DFT results

compound & theory & spacing [Å] \\
\hline
Au(001) on C(0001) (graphite structure) & r2SCAN+rVV10 & 3.32 \\